Computed values

| compound | symmetry | theory | energy of mixing from AuSnSb and CuSnSb in the F-43m structure [meV/atom] |
|---|---|---|---|
| CuAuSn2Sb2 | P-4m2 | DFT (PBEsol) | 10.04 |